DFT results

MnPt$_{10}$ (space group C2/m, no. 12) / PBEsol+DMFT (remark: doubtful: differences from other cells or methods may come from unequal k-meshes, smearings or other settings) / largest screened d-shell local moment in the paramagnetic phase 3.893 Bohr magnetons / maximum equal-time d-shell moment 4.006 Bohr magnetons
Ti$_2$NbVO$_8$ (space group P2/m, no. 10), (001) in-plane biaxial strain of +0.5% / PBEsol+DMFT / largest screened d-shell local moment in the paramagnetic phase 1.911 Bohr magnetons / maximum equal-time d-shell moment 2.151 Bohr magnetons
CaMgCo4 (space group F-43m), +1.5% uniaxial strain along [001] / PBEsol+DMFT / largest screened d-shell local moment in the paramagnetic phase 0.702 Bohr magnetons / maximum equal-time d-shell moment 1.520 Bohr magnetons / mass enhancement factor 2.414
Sc$_4$FeZnAlGa (space group R3m, no. 160) / PBEsol+DMFT / largest screened d-shell local moment in the paramagnetic phase 0.523 Bohr magnetons / maximum equal-time d-shell moment 1.815 Bohr magnetons / mass enhancement factor 1.205
NaPbCoH$_6$ (space group F$\bar{4}$3m, no. 216) / PBEsol+DMFT / largest screened d-shell local moment in the paramagnetic phase 0.017 Bohr magnetons / maximum equal-time d-shell moment 1.218 Bohr magnetons
KAgMnCl$_6$ (space group P312, no. 149) / PBEsol+DMFT / largest screened d-shell local moment in the paramagnetic phase 3.237 Bohr magnetons / maximum equal-time d-shell moment 3.433 Bohr magnetons
Fe7Pd (space group Pmmm) / PBEsol+DMFT / largest screened d-shell local moment in the paramagnetic phase 2.362 Bohr magnetons / maximum equal-time d-shell moment 2.642 Bohr magnetons
NbFe$_6$Ge$_4$Si$_2$ (space group P6/mmm, no. 191) / PBEsol+DMFT / largest screened d-shell local moment in the paramagnetic phase 0.913 Bohr magnetons / maximum equal-time d-shell moment 1.885 Bohr magnetons / mass enhancement factor 2.217
Ti$_2$CrCoPt$_2$Al$_2$ (space group Pmmm, no. 47), uniaxially strained by +0.75% along [100] / PBEsol+DMFT / largest screened d-shell local moment in the paramagnetic phase 0.503 Bohr magnetons / maximum equal-time d-shell moment 1.857 Bohr magnetons / mass enhancement factor 1.531
Ir$_7$Co (space group Fm$\bar{3}$m, no. 225) / PBEsol+DMFT / largest screened d-shell local moment in the paramagnetic phase 0.716 Bohr magnetons / maximum equal-time d-shell moment 1.598 Bohr magnetons / mass enhancement factor 1.253
Cr$_5$NiS$_8$ (space group P2/m, no. 10) / PBEsol+DMFT / largest screened d-shell local moment in the paramagnetic phase 3.297 Bohr magnetons / maximum equal-time d-shell moment 3.516 Bohr magnetons
W$_5$MoN$_6$ (space group P3m1, no. 156) / PBEsol+DMFT / largest screened d-shell local moment in the paramagnetic phase 0.145 Bohr magnetons / maximum equal-time d-shell moment 1.750 Bohr magnetons / mass enhancement factor 1.022
NbCo$_4$Ti$_5$ (space group P4/mmm, no. 123), in the NbCo$_4$Al$_5$ lattice / PBEsol+DMFT / largest screened d-shell local moment in the paramagnetic phase 0.335 Bohr magnetons / maximum equal-time d-shell moment 1.738 Bohr magnetons / mass enhancement factor 1.391
Nb$_5$C$_4$N (space group R$\bar{3}$m, no. 166) / PBEsol+DMFT / largest screened d-shell local moment in the paramagnetic phase 0.091 Bohr magnetons / maximum equal-time d-shell moment 1.657 Bohr magnetons / mass enhancement factor 1.069
Co2AuCu2In (space group P3m1), at 4 GPa / PBEsol+DMFT / largest screened d-shell local moment in the paramagnetic phase 0.691 Bohr magnetons / maximum equal-time d-shell moment 1.512 Bohr magnetons / mass enhancement factor 2.261
Fe3Pd2Ni (space group Imma), -0.8% biaxial strain in the (001) plane / PBEsol+DMFT / largest screened d-shell local moment in the paramagnetic phase 2.587 Bohr magnetons / maximum equal-time d-shell moment 2.791 Bohr magnetons